Simulation summary

| crystal | case | theory | remark | oxygen-17 quadrupolar coupling C_Q [MHz] |
|---|---|---|---|---|
| amorphous form of InGaZnO₄ | O atom (bonded to 4 In at 2.10 to 2.39 Å), pristine, quenched model 2 | r²SCAN with semicore states | such values missed their lab check; a learned potential made the glass | -2.31 |